Calculated properties

A N-on-O substitution (site 4 of 8) in monoclinic Mg<sub>3</sub>Cd<sub>2</sub>Zn<sub>3</sub>O<sub>8</sub> [Cm, no. 8] (on 1 of 16 sublattice sites) was studied in M05-2X, where its total magnetic moment per cell equals 1 μ_B and its max. atomic spin moment m<sub>s</sub> equals 0.520 μ_B.
the orthorhombic Ca<sub>2</sub>Ir<sub>2</sub>Ga (100) surface [Immm, no. 71] (8.0 Å slab) was studied in r²SCAN, where its specific surface energy equals 1.28 J m-2.
Within r²SCAN, Cd3HgS2SeTe [Amm2] is found to have an atomic volume of 28.8 Å³/atom.
A Cl-on-Te substitution (site 1 of 3) in monoclinic Sr<sub>6</sub>SeTe<sub>5</sub> [C2/m, no. 12] (on 1 of 15 sublattice sites) was studied in WC (remark: doubtful: it includes the strain energy of another functional's geometry), where its substitution energy equals -0.32 eV.
Within LDA, the rhombohedral Rh<sub>4</sub>Co (11-20) surface [R-3m, no. 166] (7.9 Å slab) is found to have a WF of 4.79 eV.
Within r²SCAN+D3(BJ), Cu2MoCl6 [R3] is found to have a total magnetic moment per atom of 0.22 Bohr magnetons per atom.
orthorhombic AuCu<sub>4</sub>Mg<sub>3</sub>Zn [Fmm2, no. 42] was studied in HSE06, where its formation enthalpy equals -0.14 eV/atom.
Within optB88-vdW, neutral Al on the Ge site in hexagonal LaAlGe [P6<sub>3</sub>/mmc, no. 194] (pure-element reservoirs, 48-atom supercell) (remark: doubtful: it includes the strain energy of another functional's geometry) is found to have an E<sub>form</sub> of 0.20 eV.